Simulation summary

amorphous InGaZnO4 of low density (5.53 g/cm³), O atom (neighbours Zn at 1.88 Å (which has 2 O), Zn at 1.89 Å (4 O), In at 2.14 Å (5 O); 3.3 Å from the defect) at an O vacancy (charge 0; the missing O was bonded to 2 In, 1 Ga and 1 Zn; nearest metals Zn at 1.5 Å, Ga at 1.6 Å, In at 2.3 Å, In at 2.6 Å and Zn at 3.8 Å)
functional: LAK on r²SCAN geometries
remark: such values missed their lab check; a learned potential made the glass
quadrupole coupling C_Q of ¹⁷O: 4.71 MHz
field-gradient asymmetry η: 0.29